Computed values

According to HSE06, sodium incorporated on the cadmium sublattice (Na_Cd) in zincblende CdTe (F-43m, #216) (energetically preferred configuration in each charge state) (remark: not checked against measurements) has a diagonal component of the isotropic elastic dipole tensor, P11 = P22 = P33 (charge state -1, EF at VBM, positive for lattice expansion) of 1.9 eV.
According to RPBE, tin at a substitutional site (Sn_Ta) in alpha-Ta (remark: the same calculation in PBEsol missed its lab check) has an elastic dipole P, with Pij = P δij (positive for expansion of the host) of 3.8 eV.
At the HSE06 level, a beryllium interstitial (Be_i) in zincblende GaP (in the energetically most favorable arrangement on its migration route) (remark: not checked against measurements) shows a diagonal component of the isotropic elastic dipole tensor, P11 = P22 = P33 (charge state +2, EF at VBM, positive for lattice expansion) of 5.1 eV.
At the HSE06 level, beryllium incorporated on the gallium sublattice (Be_Ga) in zincblende GaAs (F-43m, #216) (energetically preferred configuration in each charge state) shows a diagonal component of the isotropic elastic dipole tensor, P11 = P22 = P33 (charge state -1, EF at VBM, positive for lattice expansion) of -6.0 eV.